| Formula | System | Method | Result |
|---|---|---|---|
| antipolar Pbca-Hf$_{0.75}$Zr$_{0.25}$O$_{2}$ with 6.25% of the host cations replaced by silicon | stress-free, one quasi-random Hf23Zr7Si2O64 cell | r2SCAN+rVV10 | mean Bader charge of Si 3.27 e; mean Bader charge of Hf 2.73 e; mean Bader charge of Zr 2.69 e; mean Bader charge of O -1.38 e |
| antipolar orthorhombic (Pbca) ZrO2 with Si on 6.25% of the cation sites and Ti on 6.25% of the cation sites | stress-free, one quasi-random Zr28Si2Ti2O64 cell | r2SCAN+rVV10 | mean Bader charge of Si 3.28 e; mean Bader charge of Zr 2.69 e; mean Bader charge of Ti 2.34 e; mean Bader charge of O -1.35 e |